DFT results

- homogeneous gas-phase protolytic reaction between AlH(CH3)2 and PH3 producing Al(CH3)2(PH2) and H2: transition-state theory with Eckart tunneling on PW6B95-D3(BJ)//ωB97X-D3(BJ) (remark: the same calculation in ωB97M-V missed its lab check on rates) base-10 logarithm of the limiting high-pressure rate constant k_∞ in cm³ molecule⁻¹ s⁻¹ at 100 °C -21.5, base-10 logarithm of the limiting high-pressure rate constant k_∞ in cm³ molecule⁻¹ s⁻¹ at 200 °C -19.9, base-10 logarithm of the limiting high-pressure rate constant k_∞ in cm³ molecule⁻¹ s⁻¹ at 300 °C -18.7, base-10 logarithm of the limiting high-pressure rate constant k_∞ in cm³ molecule⁻¹ s⁻¹ at 400 °C -17.9